With r2SCAN, we obtain for Cd3Se2S in Cmc21 a density of 5.28 g/cm³, an energy above competing phases of 2 meV/atom and a cohesive energy of 2.65 eV/atom.
With r2SCAN+rVV10, we obtain for Na3HgBi in P21/m a density of 5.91 g/cm³, an energy above competing phases of 20 meV/atom, a cohesive energy of 1.73 eV/atom and a states at Fermi level of 0.11 per eV per atom.
Calculations on Sc6AsSe5 in C2/m with r2SCAN yield a density of 4.99 g/cm³, an energy above competing phases of 13 meV/atom, a cohesive energy of 5.10 eV/atom and a states at Fermi level of 0.49 per eV per atom.
With r2SCAN, we obtain for Mg2PdAg in P4/mmm a density of 6.46 g/cm³, an energy above competing phases of 0 meV/atom, a cohesive energy of 3.06 eV/atom and a states at Fermi level of 0.32 per eV per atom.
Calculations on zinc silicate phase II with r2SCAN yield a density of 4.67 g/cm³, an energy above competing phases of 16 meV/atom and a cohesive energy of 4.96 eV/atom. In the lab, Zn2SiO4 (rhombohedral, R-3) shows a density of 4.2 g/cm³.
Calculations on CuNi4S8 in F-43m with r2SCAN yield a density of 4.34 g/cm³, an energy above competing phases of 52 meV/atom, a cohesive energy of 3.93 eV/atom and a states at Fermi level of 0.41 per eV per atom.
Calculations on La3ScS6 in R-3 with r2SCAN+rVV10 yield a density of 3.97 g/cm³, an energy above competing phases of 77 meV/atom and a cohesive energy of 5.94 eV/atom.
With vdW-DF3-opt2, we obtain for NiAs-type scandium monotelluride a density of 5.72 g/cm³, an energy above competing phases of -20 meV/atom and a states at Fermi level of 0.79 per eV per atom. Experiment gives it a density of 5.65 g/cm³ (hexagonal, 298 K).